When Ba on Zr's site in monoclinic ZrO2 (space group P21/c) (charge -1, spin 1/2, about C1 symmetry, nucleus: Zr with 7 O at 1.99 to 2.36 Å, 2.29 Å from the atom with the most spin) is calculated with PBEsol on HSE06 geometries (remark: this charge is never the stable one; the isotropic part lacks core polarization), the anisotropic component (A∥ − A_iso)/2 of the ⁹¹Zr hyperfine tensor is -0.22 MHz.